First-principles data

Y$_3$Pt$_2$Si$_3$ (Cmcm)
functional: HISS
density of states within about 0.4 eV of the Fermi energy: 0.218 states/eV per atom

CrAl7 (Fm-3m), neutral Al-on-Cr antisite, 32-atom cell
functional: r²SCAN
density of states within about 0.4 eV of the Fermi energy: 0.374 states/eV per atom
spin polarization near the Fermi level: -2.09 %
total spin moment m$_s$ of the cell: 10.72 Bohr magnetons
largest on-site spin moment: 3.324 Bohr magnetons

CoNi$_7$Si$_2$Ge$_2$ (Pm), Al$_{Ni}$ (next to 1 Co, 1 Ge, 7 Ni and 4 Si), on 1 of 14 sublattice sites
functional: DFT-LDA
density of states within about 0.4 eV of the Fermi energy: 0.472 states/eV per atom

skutterudite LaOs$_4$As$_{12}$, As$_{Os}^{0}$, calculated in a cell of 34 atoms
functional: optB88-vdW
density of states within about 0.4 eV of the Fermi energy: 0.210 states/eV per atom

BaLaSr$_2$Zn (Cmcm)
functional: GGA-PBEsol
density of states within about 0.4 eV of the Fermi energy: 1.250 states/eV per atom
energy relative to the composition-weighted average of Ba$_2$Sr$_2$Zn and La$_2$Sr$_2$Zn in their I4/mmm forms: 38.28 meV/atom

Ba$_2$Ir$_2$SnSi (P4mm)
functional: vdW-DF-C09
density of states within about 0.4 eV of the Fermi energy: 0.565 states/eV per atom

V5Cr (P63/mmc)
functional: HSE
density of states within about 0.4 eV of the Fermi energy: 0.385 states/eV per atom

LaReIn$_5$ (P4/mmm)
functional: GGA-PBEsol
density of states within about 0.4 eV of the Fermi energy: 0.606 states/eV per atom

anti-CdI2-type Ti$_2$O
functional: SCAN+rVV10
density of states within about 0.4 eV of the Fermi energy: 0.361 states/eV per atom

ScNi5Al4 (P4/mmm)
functional: rev-vdW-DF2
density of states within about 0.4 eV of the Fermi energy: 0.496 states/eV per atom

TiV3C2P2 (P3m1)
functional: r²SCAN
remark: doubtful: the average over energy may be far from the value at the Fermi level itself, and can even change the other way
density of states within about 0.4 eV of the Fermi energy: 0.376 states/eV per atom

TiSnS$_2$Se$_2$ (Cm)
functional: GGA-PBEsol
density of states within about 0.4 eV of the Fermi energy: 0.305 states/eV per atom

MgCuSb (Cmc2$_1$), Se$_{Sb}$, on 1 of 8 sublattice sites
functional: HISS
density of states within about 0.4 eV of the Fermi energy: 0.128 states/eV per atom

Y$_2$Ge (P31m), V$_{Ge}^{0}$ (site 1 of 2), calculated in a cell of 27 atoms
functional: HSE
density of states within about 0.4 eV of the Fermi energy: 0.927 states/eV per atom

Nb$_2$CN (Imm2)
functional: DFT-LDA
density of states within about 0.4 eV of the Fermi energy: 0.508 states/eV per atom

fluorite-type PtAl2 (Fm-3m), V substituting for Pt, 1 in 8
functional: HSE
density of states within about 0.4 eV of the Fermi energy: 0.336 states/eV per atom
spin polarization near the Fermi level: -0.91 %
total spin moment m$_s$ of the cell: 4.626 Bohr magnetons
largest on-site spin moment: 3.182 Bohr magnetons